Simulation summary

K2Na2SiO4 (C2/m, #12); r²SCAN+D3(BJ) (remark: without LO-TO splitting); maximum zone-center phonon frequency (no LO-TO splitting) 691 1/cm
Au4SnIn (Cmmm); DFT (LDA) (remark: doubtful: it relaxed to a cell whose proportions differ from the given one's by over 8%); E_form -0.12 eV/atom